I3La (space group Cmcm), 2D sheet, thickness of 2 layers by HISS => ionization energy 6.91 eV
AgF (space group P6_3/mmc), (10-10) surface, 5.3-Å-thick slab by r2SCAN+SOC (remark: doubtful: this method may have relaxed the cell to another structure than the given one) => ionization energy 5.51 eV
Pb3Se3SnTe (space group P4mm), (110) surface, 15.7-Å-thick slab by GGA-PBEsol => ionization energy 4.09 eV
BaGeZn, (11-20)-oriented film, roughly 9 Å in thickness, outermost Ba sites occupied by Sr by r²SCAN => ionization energy 3.64 eV
HgS4SeZn4 (space group Imm2), (100) surface, 7.8-Å-thick slab by r²SCAN => ionization energy 5.88 eV
BiSbSe3 (space group Pmn2_1), 2D sheet, layer number N = 1 by HSEsol (remark: doubtful) => ionization energy 5.66 eV
BrO2U (space group Cmcm), 2D sheet, thickness of 2 layers by TASK => ionization energy 6.18 eV
KLi2Sb, (010) film, about 14 Å thick (on the ordered crystal's own axes), with Ag for the outermost Li by TM => ionization energy 3.61 eV
HOSY (space group P2_1/m), (010) surface, 3.9-Å-thick slab by HISS => ionization energy 6.07 eV
As4Ga4InP (space group Imm2), (010) surface, 6.0-Å-thick slab by mTASK => ionization energy 5.02 eV
O3SrTc, (110)-oriented film, ~10 Å thick, indexed on the ordered crystal's axes by r²SCAN => ionization energy 3.85 eV
Ag2AuF6Ga (space group C2/m), (010) surface, 12.8-Å-thick slab by HISS => ionization energy 7.98 eV
Br3ClCs2Hg (space group Immm), (100) surface, 5.4-Å-thick slab by BEEF-vdW => ionization energy 5.77 eV
Ca2N2Sr (space group P-3m1), (11-20) surface, 5.9-Å-thick slab by GGA-PBEsol => ionization energy 2.85 eV
Al5AsNP3 (space group Imm2), (100) surface, 5.6-Å-thick slab by r²SCAN => ionization energy 5.05 eV
YFeF6 (space group Fm-3m), (001) surface, 12.3 Å film by r²SCAN => ionization energy 7.86 eV
Ag2CaLi2P2 (space group R-3m), (10-11) surface, 10.9-Å-thick slab by r²SCAN => ionization energy 3.63 eV
AgBaP (space group P6_3/mmc), (11-20) surface, 4.4-Å-thick slab by r²SCAN => ionization energy 3.18 eV
RhPCl2, sheet by HSE03 (remark: doubtful) => ionization energy 7.66 eV
AgAuBiSe3 (space group P2_1/m), (010) surface, 8.2-Å-thick slab by vdW-DF => ionization energy 4.96 eV
BaP2Zr (space group R-3m), (11-20) surface, 7.8-Å-thick slab by HSE => ionization energy 3.62 eV
HfN2Zn (space group R-3m), (11-20) surface, 5.0-Å-thick slab by GGA-PBEsol => ionization energy 4.01 eV
LaO3Ti (space group C2/m), (100) surface, 13.1-Å-thick slab by HSE => ionization energy 1.69 eV
ClIPdSe (space group P-1), 2D sheet, layer number N = 1 by HSEsol => ionization energy 6.49 eV